DFT results

Compound & Space group & System & Theory & Remark & Result \\
\hline
InBi$_{2}$Se$_{4}$I & #12 & light: 638, lifetime: 1, gap: HSE06, bands: semilocal, shift: -0.088 & a photovoltaic cell's simulation (drift-diffusion from r²SCAN+rVV10 and HSE06, with an input set by hand) & with an input set by hand & laser power converter efficiency at a wavelength of 638 nm 25.7 %; open-circuit photovoltage under laser excitation at 638 nm 0.76 V; short-circuit current density J$_{sc}$ normalized to laser irradiance at 638 nm 465 mA/W; FF (laser, λ = 638 nm) 73 % \\
Bi$_{2}$CaO$_{5}$ & #61 & - & a photovoltaic cell's simulation (drift-diffusion, with HSE06's gap and AMSET on r²SCAN's bands) & - & laser power converter efficiency at a wavelength of 638 nm 7.1 %; FF (laser, λ = 638 nm) 54 %; short-circuit current density J$_{sc}$ normalized to laser irradiance at 638 nm 122 mA/W; open-circuit photovoltage under laser excitation at 638 nm 1.07 V \\
AlCd$_{2}$AgS$_{4}$ & #31 & light: 638, lifetime: 1, gap: HSE06, bands: semilocal & a photovoltaic cell's simulation (drift-diffusion, with HSE06's gap and AMSET on r²SCAN's bands) & - & laser power converter efficiency at a wavelength of 638 nm 0.00 % \\
CdBi$_{2}$O$_{5}$ & #61 & light: 638, lifetime: 1, gap: G0W0, bands: semilocal & a photovoltaic cell's simulation (drift-diffusion, with G0W0's gap and AMSET on r²SCAN's bands) & - & laser power converter efficiency at a wavelength of 638 nm 17.6 %; open-circuit photovoltage under laser excitation at 638 nm 1.12 V; short-circuit current density J$_{sc}$ normalized to laser irradiance at 638 nm 270 mA/W; FF (laser, λ = 638 nm) 58 % \\
AlGa$_{2}$Te$_{3}$ & #12 & light: 638, lifetime: 1, gap: HSE06, bands: semilocal, shift: -0.16 & a photovoltaic cell's simulation (drift-diffusion from r²SCAN+rVV10 and HSE06, with an input set by hand) & with an input set by hand & laser power converter efficiency at a wavelength of 638 nm 37.91 %; open-circuit photovoltage under laser excitation at 638 nm 1.17 V; short-circuit current density J$_{sc}$ normalized to laser irradiance at 638 nm 416 mA/W; FF (laser, λ = 638 nm) 78 % \\
SrCaMgP2 & Cmc21 & - & a photovoltaic cell's simulation (drift-diffusion, with HSE06's gap and AMSET on r²SCAN's bands) & - & laser power converter efficiency at a wavelength of 638 nm 0.00 % \\
InCuTeS & #9 & light: 638, lifetime: 1, gap: HSE06, bands: semilocal & a photovoltaic cell's simulation (drift-diffusion, with HSE06's gap and AMSET on r²SCAN's bands) & - & laser power converter efficiency at a wavelength of 638 nm 27.6 %; open-circuit photovoltage under laser excitation at 638 nm 0.72 V; short-circuit current density J$_{sc}$ normalized to laser irradiance at 638 nm 487 mA/W; FF (laser, λ = 638 nm) 79 % \\
In$_{3}$YSe$_{6}$ & #146 & - & a photovoltaic cell's simulation (drift-diffusion, with HSE06's gap and AMSET on r²SCAN's bands) & - & laser power converter efficiency at a wavelength of 638 nm 23.0 %; FF (laser, λ = 638 nm) 76 %; short-circuit current density J$_{sc}$ normalized to laser irradiance at 638 nm 485 mA/W; open-circuit photovoltage under laser excitation at 638 nm 0.62 V \\
stannite-type InZn$_{2}$CuSe$_{4}$ & - & - & a photovoltaic cell's simulation (drift-diffusion, with HSE06's gap and AMSET on r²SCAN's bands) & - & laser power converter efficiency at a wavelength of 638 nm 43.3 %; FF (laser, λ = 638 nm) 83 %; short-circuit current density J$_{sc}$ normalized to laser irradiance at 638 nm 504 mA/W; open-circuit photovoltage under laser excitation at 638 nm 1.04 V \\
Cd4BeTe5 & I-4 & - & a photovoltaic cell's simulation (drift-diffusion, with HSE06's gap and AMSET on r²SCAN's bands) & - & laser power converter efficiency at a wavelength of 638 nm 53.2 %; FF (laser, λ = 638 nm) 82 %; short-circuit current density J$_{sc}$ normalized to laser irradiance at 638 nm 501 mA/W; open-circuit photovoltage under laser excitation at 638 nm 1.29 V \\
ordered Ga$_{0.75}$Al$_{0.25}$P & #121 & - & a photovoltaic cell's simulation (drift-diffusion, with HSE06's gap and AMSET on r²SCAN's bands) & - & laser power converter efficiency at a wavelength of 638 nm 0.00 % \\